Calculated properties

## 4H-SiC, F at an interstitial site neighboring substitutional Mg on the Si site, 4H polytype, charge +1, C1 but nearly Cs symmetry, local vibrational mode: the 3rd highest of 5, mostly of atoms other than the defect's F and Mg, in a phonon gap
PBEsol at r2SCAN's lattice results
remark: its lab check passed, but had no case like this; the ground state's spin is unsure
harmonic wavenumber: 656 1/cm

## wurtzite AlN, substitutional Zr on the Al site neighboring substitutional Zr on the Al site, charge -1, spin 1/2, about Cs symmetry, nucleus: Al with 4 N at 1.80 to 1.92 Å, 3.2 Å from the atom with the most spin, mean of 2 alike
DD-PBE0 on HSE06 geometries results
remark: the isotropic part lacks core polarization
isotropic ²⁷Al HFCC: 22.5 MHz
²⁷Al dipolar hyperfine coupling b (A∥ = a_iso + 2b): 1.42 MHz

## Cu diffusion along the coincidence interface of Ru(0001) with two sheets of graphene, 13:16 interface supercell, layers twisted by 13.9°, graphene lattice strained -1% and -1%
RPBE+D4 results
remark: the same calculation in r2SCAN missed its lab check; an idealized interface; its electronic state is unsure; its dispersion energy is unsure
activation energy Q for diffusion parallel to [21̄1̄0], incl. any defect formation: 3.13 eV
activation energy Q for diffusion parallel to [011̄0], incl. any defect formation: 3.13 eV
activation energy in the easiest direction minus the bulk value: -2.04 eV
minimum Qgb plus segregation energy, relative to lattice diffusion: -3.06 eV

## ZnInGaO₄ (space group R3m, #160), substitutional Mn on the Zn site, ordered structure, charge state +3, 2 unpaired electrons, free-carrier scattering neglected, defect concentration 1 × 10²⁰ cm⁻³
r2SCAN + T-matrix and Boltzmann transport results
remark: this method missed its lab check on dopants that give free carriers; the defect's scattering is probably a little low; leaves out scattering by the defect's spin or reorientation; the real, disordered material conducts heat much less well
⟨τph-def⁻¹⟩ at 0.5 THz: 0.12 ns⁻¹
⟨τph-def⁻¹⟩ at 1 THz: 3.2 ns⁻¹
⟨τph-def⁻¹⟩ at 1.5 THz: 36 ns⁻¹
⟨τph-def⁻¹⟩ at 2 THz: 190 ns⁻¹
⟨τph-def⁻¹⟩ at 3 THz: 99 ns⁻¹
⟨τph-def⁻¹⟩ at 4 THz: 130 ns⁻¹

## IrO₂ (space group P4₂/mnm, #136), vacancy-assisted Au migration, on the Ir sublattice, in a pair with one Ir vacancy
r2SCAN results
remark: a structure wasn't relaxed in its final electronic state
net atomic charge of Au from Bader analysis, lowest-energy state: 1.55 e
m_Au, lowest-energy state: 0 μ_B
relaxation volume Ω_rel of the lowest-energy state: -0.7 Å³
minimum Au-O distance in the ground state: 2.01 Å

## reaction TaCp2* → Ta(cyclo[CCHCHCHCH])(Cp)* + H* on N-terminated ε-TaN(10-11)
r2SCAN+rVV10//rev-vdW-DF2 results
remark: the same calculation in rev-vdW-DF2 missed its lab check; the barrier may be too low, as DFT didn't follow the whole path; the barrier may be far too high, as the path may not begin at the reactant's lowest pose
reaction barrier measured from the adsorbed reactant: 0.53 eV

## amorphous 4:1:1 indium-gallium-zinc oxide, O atom (bonded to 4 In; 3.00 Å from the defect) at an O vacancy with one H 2.5 Å away (charge -1; as H on metal; the missing O was bonded to 4 In; the metals nearest to the vacant site are In at 1.9 Å, In at 2.0 Å, In at 2.0 Å, In at 2.4 Å and In at 3.7 Å)
r2SCAN results
remark: such values missed their lab check; a learned potential made the glass; the structure isn't a minimum in HSE06; it may ionize in a larger cell; metals trap two of the electrons, and in HSE06 such forms are almost never as stable as charge +1; includes a lasting rearrangement of the glass; the sign means little, as η is near 1
¹⁷O quadrupole coupling constant (C_Q): -2.30 MHz
ηQ: 0.93

## gaseous TiHCl2, name: dichlorohydridotitanium
binary-encounter-Bethe (BEB) theory on G0W0 levels//ωB97X-D3(BJ) results
remark: not checked against measurements
electron-impact ionisation rate coefficient for Maxwellian electrons at kT = 2 eV: 2.2e-16 m³/s
electron-impact ionisation rate coefficient for Maxwellian electrons at kT = 3 eV: 2.1e-15 m³/s
electron-impact ionisation rate coefficient for Maxwellian electrons at kT = 5 eV: 1.5e-14 m³/s
electron-impact ionisation rate coefficient for Maxwellian electrons at kT = 10 eV: 7.8e-14 m³/s

## pristine Ir(111), C atom (bonded to 3 H and C; one of 8 alike) of intact adsorbed Ti(OiPr)4, 0.63 nm⁻² coverage
r2SCAN on r2SCAN+rVV10 geometries results
Bader effective charge of carbon in the ground state: 0.05 e
Bader charge on C in the core-hole state, including the charge of the hole: -1.09 e
gain in QTAIM electron population of the adsorbate due to the core hole (exaggerates the charge transfer): 0.44
peak-to-peak variation of the initial-state carbon 1s shift among like atoms: 0.46 eV

## monoclinic HfO₂ (space group P2₁/c, #14), substitutional Y on the Hf site neighboring substitutional F on the O site, charge -1, spin 1/2, on the O site with 3 Hf at a mean 2.08 Å, about C1 symmetry, nucleus: Hf with 7 O at 2.05 to 2.24 Å, 3.37 Å from the atom with the most spin
DD-PBE0 on HSE06 geometries results
remark: hardly checked against measurements for such a metal; the orbital term is left out, and may be large; the isotropic part lacks core polarization
A_iso(¹⁷⁷Hf): 19.1 MHz
dipolar ¹⁷⁷Hf hyperfine coupling constant T (A∥ = a_iso + 2T): -0.98 MHz

## a-In-Ga-O (cation ratio In:Ga = 1:1), O atom (bonded to 3 Ga; 2.24 Å from the defect) at interstitial H (charge -1; as a hydroxyl; nearest metals Ga at 2.3 Å, Ga at 2.6 Å, In at 2.6 Å, In at 2.9 Å and Ga at 3.1 Å)
HSE06 on r2SCAN geometries results
remark: such values missed their lab check; a learned potential made the glass; metals trap two of the electrons, and in HSE06 such forms are almost never as stable as charge +1; includes a lasting rearrangement of the glass
¹⁷O quadrupole coupling constant (C_Q): 6.46 MHz

## reaction AlH2(N(CH3)3)* → AlH(N(CH3)3)* + H* on Al/Cu-terminated η2-CuAl(001) (axes b < c < a)
harmonic transition-state theory on r2SCAN+rVV10//rev-vdW-DF2 results
remark: the same calculation in rev-vdW-DF2 missed its lab check on barriers
decadic logarithm of the forward rate coefficient in s⁻¹ at 200 °C: 6.3
decadic logarithm of the forward rate coefficient in s⁻¹ at 300 °C: 7.6
decadic logarithm of the forward rate coefficient in s⁻¹ at 400 °C: 8.5
log10 of the reverse rate constant in s⁻¹ at 300 °C, per site at unit coverages: 9.2

## monoclinic Ga₂O₃, H at an interstitial site neighboring a Ga vacancy, Ga site with O coordination number 4 and average bond distance 1.84 Å, supercell moment 1 μB for charge -1, 0 μB for charge -2, metastable atomic arrangement for charge -1
r2SCAN results
total mass-weighted distortion ΔQ (-1/-2): 2.07 amu^½ Å
maximum displacement of any atom between the q = -1 and q = -2 geometries: 0.12 Å

## clean (111) facet of bixbyite-structured In₂O₃, intact adsorbed pyridine, 0.56 nm⁻² coverage
r2SCAN on r2SCAN+rVV10 geometries results
ΔE_vac relative to the adsorbate-free surface: -0.67 eV

## B1 MgO, substitutional Ti on the Mg site neighboring substitutional Sc on the Mg site, charge +1, spin 1, about C2v symmetry, nucleus: O with 1 Sc at 2.10 Å and 5 Mg at 2.13 to 2.14 Å, 3.6 Å from the atom with the most spin, mean of 2 alike
HSE06 results
¹⁷O isotropic hyperfine coupling constant: 0.08 MHz
¹⁷O dipolar hyperfine coupling T (A∥ = a_iso + 2T): -0.31 MHz
quadrupolar coupling constant χ of oxygen-17: 0.43 MHz
quadrupolar asymmetry parameter ηQ: 0.20
net spin within the atom's Voronoi cell: 0.003 electrons
l = 1 component of the spin population in the atom's PAW sphere: -0.001 electrons

## t-phase ZrO₂ (space group P42/nmc) with 6.25 cation% Y and 3.12 cation% Mo, zero external stress, random alloy modelled by one Zr₂₉Y₂MoO₆₄ SQS
r2SCAN results
remark: not checked against measurements
min(apc, bpc, cpc): 5.108 Å
middle pseudocubic lattice parameter: 5.123 Å
longest pseudocubic lattice constant: 5.223 Å

## single-layer MoS₂ with an amorphous Al₂O₃ overlayer, S atom (bonded to 1 S at 2.02 Å and 3 Mo at 2.39 to 2.40 Å; bonded to the added S; 1.4 Å into the monolayer MoS2 from the interface) at S on O's site (charge +2; 0.6 Å into the amorphous Al2O3 from the interface) in a stack
r2SCAN ΔSCF on HSE06+D3(BJ) geometries results
remark: atoms' shifts narrowly missed their lab check; one small model of the interface; includes a wider rearrangement of the stack; atoms move off their sites
S 2p core-level shift relative to the same atom in the defect-free structure: 2.34 eV

## GaN (space group F-43m), in tension along [100], other stresses relaxed
RPBE results
remark: the same calculation in r2SCAN missed its lab check; in r2SCAN an instability sets in before the peak
tensile σ_ideal (first true-stress peak): 59.9 GPa

## SiHCl₂–Cl bond-breaking step SiHCl₃* → SiHCl₂* + Cl* on Si-terminated Mo₃Si(110) with 3.7 N(CH₃)₂ nm⁻² preadsorbed, in-plane cell area 1.35 nm²
harmonic transition-state theory on RPBE//rev-vdW-DF2 results
remark: the layer rearranges into a higher form than its reference, and a lower one may exist; the barrier may be too high, as the path starts above the reactants' lowest state; the search may have missed a lower arrangement of the layer; a lower path may have been missed; DFT didn't follow the whole path
log10 of the reverse rate constant in s⁻¹ at 300 °C, per site at unit coverages: -2.4

## elementary step SiH₃Cl* → SiH₂Cl* + H* on the Si termination of tetragonal MoSi₂(112) at 6.5 nm⁻² Br precoverage, in-plane cell area 1.24 nm²
harmonic transition-state theory on r2SCAN+rVV10//rev-vdW-DF2 results
remark: the same calculation in rev-vdW-DF2 missed its lab check on clean surfaces' barriers; the surface itself rearranges; the layer rearranges into a higher form than its reference, and a lower one may exist; the layer has a lower arrangement that the search missed; the barrier may be too high, as the path starts above the reactants' lowest state
log10 of the reverse rate constant in s⁻¹ at 300 °C, per site at unit coverages: 4.3

## C (space group Fd3̄m, #227), H at an interstitial site neighboring a C interstitial, charge 0, Cs symmetry, local vibrational mode: the 5th highest of 7, mostly of atoms other than the defect's H and C
r2SCAN results
harmonic wavenumber: 1562 1/cm

## initially bare, fully dehydroxylated (siloxane-bridged) α-quartz SiO₂(0001) after loss of 0.7 O/nm² and uptake of 2 Cl per O lost, reaction O(surface) + 2 HCl(g) → 2 Cl(surface) + H2O(g), surface area of 1.44 nm² per cell
RPBE//r2SCAN+rVV10 results
remark: not checked against measurements; a rebuilt layer, which a real surface needn't reach
ΔEr averaged over coverage from 0 to this value: -0.65 eV

## Si3≡Si• dangling bond near the HfSiO₄/Si(001) interface, 0.6 Å into the Si from interface 1, the upper (001) face of Si against HfSiO4, total charge 0, reaction: Si-H + HCl → Si-Cl + H2
HISS results
remark: one path at one site in one model; not checked against measurements
barrier for the forward reaction: 0.52 eV
ETS − EFS: 1.26 eV
reaction energy: -0.75 eV

## a single Pt adatom at a close-packed step of Ta(110)
r2SCAN+rVV10 results
remark: this method missed its lab check on barriers; the program warned about an electronic state; the slab's magnetism may be an artefact
activation energy for adatom hopping on the upper terrace: 0.697 eV
activation energy for hopping down over the step edge, starting at the upper edge: 1.194 eV
excess energy of the hop-down transition state over the terrace-hop transition state: 0.642 eV
interlayer diffusion barrier by the exchange (push-out) mechanism, from the upper step edge: 0.897 eV
Ehrlich–Schwoebel barrier for exchange (step-descent saddle energy minus terrace saddle energy): 0.344 eV

## theta-Al₂O₃, Al vacancy, Al site with O coordination number 4 and average bond distance 1.77 Å, supercell moment 2 μB for charge -1, 1 μB for charge -2, metastable atomic arrangement for charge -1
HSE06 results
total mass-weighted distortion ΔQ (-1/-2): 1.54 amu^½ Å
maximum displacement of any atom between the q = -1 and q = -2 geometries: 0.13 Å

## amorphous In-Ga-Zn oxide (In:Ga:Zn = 1:1:4), O atom (bonded to 1 In, 2 Ga and 1 Zn; 3.77 Å from the defect) at an O vacancy (charge +2; the missing O was bonded to 4 Zn; nearest metals Zn at 1.9 Å, Zn at 2.0 Å, Zn at 2.2 Å, Zn at 2.5 Å and Zn at 3.4 Å)
r2SCAN results
remark: not checked against measurements; a learned potential made the glass; includes a lasting rearrangement of the glass; without the cell's charged background, about 0.2 eV higher per unit of positive charge; with the core hole its sign may differ
initial-state O 1s core-level shift (CLS) from the mean O binding energy in the defect-free film: 0.07 eV
initial-state contribution to the O 1s binding energy shift, referenced to the same atom with no defect present: 0.21 eV

## InAlP2 (P-4m2) with C on 6.25% of the In sites (6.8×10²⁰ cm⁻³), ordered alloy, periodic array of neutral dopants, at the undoped r2SCAN lattice, site symmetry m, no spin-orbit coupling
LAK on r2SCAN geometries results
remark: not checked against measurements; another form is close in energy, and other methods may prefer it
theoretical centroid of the minority-spin C p-derived in-gap level, measured from the valence band maximum: 1.65 eV
theoretical minority-spin C p gap-level bottom above the VBM: 1.60 eV
theoretical top of the minority-spin-channel C p defect band in the gap, referenced to the VBM: 1.69 eV
fractional occupation of the minority-spin C p level within the gap: 0.0 %
share on C of the minority-spin C p level in the gap: 37 %

## Rh₂Si (space group Pnma, #62), Co₂Si prototype, b < a < c setting, [001] tensile loading, other stresses relaxed to zero
r2SCAN results
lateral strain normal to both the tensile axis and [100] at 1% elongation: -0.2 %
lateral strain normal to both the tensile axis and [100] at 2.5% elongation: -0.5 %
lateral strain normal to both the tensile axis and [100] at 5% elongation: -1.2 %
lateral strain normal to both the tensile axis and [100] at 7.5% elongation: -2.1 %
lateral strain normal to both the tensile axis and [100] at 10% elongation: -3.1 %
lateral strain normal to both the tensile axis and [100] at 12.5% elongation: -4.4 %

## non-crystalline SiC hydrogenated to 42 at.% H (cell formula Si₄₀C₄₄H₆₀), reaction Si-C + CH3OH → Si-OCH3 + H-C of one molecule with one Si-C bond, one scissile bond of 1.88 Å picked for a low-energy TS, attacked Si centre bearing 4 C, departing C bearing 4 Si at 85°, 119° and 137° to the scissile bond
r2SCAN+rVV10 results
remark: this method missed its lab check on reaction energies; the glass is a bond-switching model; other bonds change too; the attacked bond doesn't fully break
reaction free energy (25 °C, 1 bar of each gas): 1.47 eV
reaction free energy (400 °C, 1 bar of each gas): 2.16 eV
reaction free energy (900 °C, 1 bar of each gas): 3.02 eV

## O vacancy with 2 H atoms added near the interface between orthorhombic HfO₂(100) and amorphous SiO₂, in orthorhombic HfO₂, 0.7 Å from interface 1
HSE06 results
remark: one site in one model; the passivant doesn't stay bonded at the defect; its depth differs with its charge; this method missed its lab check
CTL (+4/+2) relative to the o-HfO₂ VBM: 2.50 eV

## rutile SnO₂(110) hydroxylated to 4.7 terminal OH and 4.7 bridging OH per nm², Al atom (in C2H6Al; bonded to 2 C, and to 2 O of the surface) of the adsorbed product of the step O-H* + AlMe3 → O-AlMe2* + CH4, 0.78 nm⁻² coverage
r2SCAN+rVV10 results
remark: the product may have lower forms
d_Al-C: 1.96 Å
shortest adsorbate–surface Al–O distance: 1.84 Å
maximum Al–O bond distance to the substrate: 1.89 Å
height h above the top non-H atom of the adsorbate-free slab: 0.9 Å

## amorphous 5:1:6 indium-gallium-zinc oxide, Zn atom (bonded to 4 O; to 5 O without the defect; 3.45 Å from the defect) at an O vacancy with one H 2.5 Å away (charge -1; as H on metal; the missing O was bonded to 2 In and 2 Zn; the metals nearest to the vacant site are In at 1.6 Å, In at 1.9 Å, In at 2.5 Å, Zn at 2.5 Å and Zn at 2.8 Å)
r2SCAN results
remark: such values missed their lab check; a learned potential made the glass; it may ionize in a larger cell; metals trap two of the electrons, and in HSE06 such forms are almost never as stable as charge +1; includes a lasting rearrangement of the glass
QCC C_Q for Zn-67: 16.9 MHz
ηQ: 0.32